DFT results

Q: What does HSE06 on r2SCAN geometries give for a Ga atom (bonded to 4 O; 3.74 Å from the defect) at interstitial H (charge +1; as a hydroxyl; nearest metals Ga at 2.5 Å, In at 2.9 Å, In at 2.9 Å, Ga at 3.0 Å and Ga at 3.2 Å) in amorphous In-Ga-O with In:Ga = 1:2 (remark: such values missed their lab check; a learned potential made the glass; the structure isn't a minimum in HSE06)?
A: The gallium-71 quadrupolar coupling C_Q is -13.0 MHz.

Task: estimate the LAK on r2SCAN geometries result for a Ga atom (bonded to 5 O; 3.70 Å from the defect) at an O vacancy holding one H (charge +1; as H on metal; the missing O was bonded to 3 Ga; nearest metals Ga at 1.9 Å, Ga at 2.2 Å, Ga at 2.6 Å, Ga at 2.7 Å and Ga at 2.9 Å) in amorphous Ga2O3 (remark: such values missed their lab check; a learned potential made the glass).
Answer: gallium-71 quadrupolar coupling C_Q 23.5 MHz

Q: What does HSE06 on r2SCAN geometries give for a Ga atom (neighbours O at 1.82, 1.83, 1.85 and 1.88 Å; nearest metal Zn at 2.76 Å; 3.68 Å from the defect) at interstitial H (charge +1; as a hydroxyl; nearest metals Ga at 2.4 Å, Ga at 2.4 Å, Zn at 2.4 Å, Ga at 2.8 Å and Zn at 3.1 Å) in amorphous In-Ga-Zn-O (In:Ga:Zn = 1:4:1) (remark: such values missed their lab check; a learned potential made the glass)?
A: The gallium-71 quadrupolar coupling C_Q is 13.7 MHz and the quadrupolar asymmetry is 0.82.

Q: What does HSE06 on r2SCAN geometries give for a Ga atom (bonded to 5 O; 3.98 Å from the defect) at an O vacancy (charge 0; the missing O was bonded to 1 Ga and 3 Zn; nearest metals Zn at 1.5 Å, Zn at 1.6 Å, Zn at 1.9 Å, Ga at 1.9 Å and Zn at 3.7 Å) in amorphous Ga-Zn oxide (Ga:Zn = 1:1) (remark: such values missed their lab check; a learned potential made the glass)?
A: The gallium-71 quadrupolar coupling C_Q is 19.1 MHz.

Q: What does HSE06 on r2SCAN geometries give for a Ga atom (bonded to 5 O at 1.82 to 2.32 Å) in amorphous In-Ga-O with In:Ga = 1:1 (pristine, quenched model 8) (remark: such values missed their lab check; a learned potential made the glass)?
A: The gallium-71 quadrupolar coupling C_Q is 20.6 MHz.

Task: estimate the HSE06 on r2SCAN geometries result for a Ga atom (bonded to 5 O; 3.36 Å from the defect) at an O vacancy holding one H (charge -1; as H on metal; the missing O was bonded to 3 Ga and 1 Zn; nearest metals Ga at 1.6 Å, Ga at 1.7 Å, Ga at 2.3 Å, Zn at 2.6 Å and Ga at 3.4 Å) in amorphous Ga-Zn-O with Ga:Zn = 5:1 (remark: such values missed their lab check; a learned potential made the glass; metals trap two of the electrons).
Answer: gallium-71 quadrupolar coupling C_Q -11.2 MHz

Q: What does LAK on r2SCAN geometries give for a Ga atom (with a share of the trapped electrons; neighbours O at 1.86, 1.90, 1.91 and 2.10 Å; nearest metal In at 2.74 Å; 1.76 Å from the defect) at an O vacancy (charge 0; the missing O was bonded to 1 In and 2 Ga; nearest metals Ga at 1.8 Å, In at 1.8 Å, Ga at 2.8 Å, Ga at 3.3 Å and Zn at 3.3 Å) in amorphous In-Ga-Zn-O (In:Ga:Zn = 1:3:2) (remark: such values missed their lab check; a learned potential made the glass)?
A: The gallium-71 quadrupolar coupling C_Q is 20.9 MHz and the quadrupolar asymmetry is 0.85.

Task: estimate the r2SCAN meta-GGA result for a Ga atom (bonded to 5 O at 1.82 to 2.03 Å) in amorphous In-Ga-O with In:Ga = 1:5 (pristine, quenched model 5) (remark: such values missed their lab check; a learned potential made the glass).
Answer: gallium-71 quadrupolar coupling C_Q -12.2 MHz and quadrupolar asymmetry 0.58

Q: What does HSE06 on r2SCAN geometries give for a Ga atom (with a share of the trapped electrons; neighbours O at 1.90, 1.91 and 1.98 Å; nearest metal Ga at 2.70 Å; 3.89 Å from the defect) at interstitial H (charge -1; as a hydroxyl; nearest metals In at 2.6 Å, In at 2.6 Å, In at 2.7 Å, In at 2.7 Å and In at 3.1 Å) in amorphous In-Ga-O with In:Ga = 3:1 (remark: such values missed their lab check; a learned potential made the glass; metals trap two of the electrons, and in HSE06 such forms are almost never as stable as charge +1; includes a lasting rearrangement of the glass)?
A: The gallium-71 quadrupolar coupling C_Q is -21.7 MHz and the quadrupolar asymmetry is 0.34.

Q: What does r2SCAN meta-GGA give for a Ga atom (bonded to 4 O at 1.83 to 1.88 Å) in amorphous In-Ga-Zn oxide (In:Ga:Zn = 3:2:1) (defect-free, quenched sample 5) (remark: such values missed their lab check; a learned potential made the glass)?
A: The gallium-71 quadrupolar coupling C_Q is 12.6 MHz and the quadrupolar asymmetry is 0.50.

Q: What does r2SCAN meta-GGA give for a Ga atom (bonded to 4 O at 1.82 to 1.93 Å) (the lower in coupling of 2 such) in amorphous In-Ga-Zn-O (In:Ga:Zn = 1:2:1) (pristine, quenched model 7) (remark: such values missed their lab check; a learned potential made the glass)?
A: The gallium-71 quadrupolar coupling C_Q is -11.0 MHz and the quadrupolar asymmetry is 0.28.

Task: estimate the LAK on r2SCAN geometries result for a Ga atom (with a share of the trapped electrons; neighbours O at 1.88, 1.89 and 1.93 Å; nearest metal Ga at 2.56 Å; 1.65 Å from the defect) at an O vacancy (charge 0; the missing O was bonded to 2 Ga and 1 Zn; nearest metals Ga at 1.4 Å, Ga at 1.6 Å, Zn at 2.4 Å, Ga at 3.1 Å and Ga at 3.3 Å) in amorphous Ga-Zn-O with Ga:Zn = 2:1 (remark: such values missed their lab check; a learned potential made the glass).
Answer: gallium-71 quadrupolar coupling C_Q 13.9 MHz and quadrupolar asymmetry 0.61

Task: estimate the LAK on r2SCAN geometries result for a Ga atom (bonded to 4 O; to 5 O without the defect; 4.00 Å from the defect) at an O vacancy (charge 0; the missing O was bonded to 2 In and 1 Ga; nearest metals In at 1.7 Å, In at 1.9 Å, Ga at 2.0 Å, In at 3.6 Å and In at 3.8 Å) in amorphous In-Ga-O with In:Ga = 2:1 (remark: such values missed their lab check; a learned potential made the glass).
Answer: gallium-71 quadrupolar coupling C_Q 22.5 MHz

Q: What does HSE06 on r2SCAN geometries give for a Ga atom (bonded to 5 O; 2.58 Å from the defect) at interstitial H (charge +1; as a hydroxyl; nearest metals Zn at 2.2 Å, In at 2.4 Å, In at 2.6 Å, Ga at 2.6 Å and In at 2.9 Å) in amorphous In-Ga-Zn oxide (In:Ga:Zn = 3:1:1) (remark: such values missed their lab check; a learned potential made the glass)?
A: The gallium-71 quadrupolar coupling C_Q is -7.9 MHz.

Q: What does r2SCAN meta-GGA give for a Ga atom (bonded to 4 O at 1.82 to 1.90 Å) in amorphous In-Ga-Zn-O (In:Ga:Zn = 2:3:1) (pristine, quenched model 5) (remark: such values missed their lab check; a learned potential made the glass)?
A: The gallium-71 quadrupolar coupling C_Q is 15.6 MHz and the quadrupolar asymmetry is 0.59.